{"compound": "CdNa (010)", "space_group": "Pmmn", "system": "5.2 Å thick layer", "method": "DFT-LDA", "remark": "doubtful", "electronic density of states near the Fermi level (within about 0.2 eV) [states/eV per atom]": 0.444}
{"compound": "Ni2GeSi (010)", "space_group": "P2_1/m", "system": "8.4 Å thick layer", "method": "GGA-PBEsol", "electronic density of states near the Fermi level (within about 0.2 eV) [states/eV per atom]": 0.446}
{"compound": "Zn2Ag (10-10)", "space_group": "P6_3/mmc", "system": "8.8 Å thick layer", "method": "GGA-PBEsol", "electronic density of states near the Fermi level (within about 0.2 eV) [states/eV per atom]": 0.386}
{"compound": "WTa (100)", "space_group": "Cmmm", "system": "9.7 Å thick layer", "method": "GGA-PBE", "electronic density of states near the Fermi level (within about 0.2 eV) [states/eV per atom]": 1.242}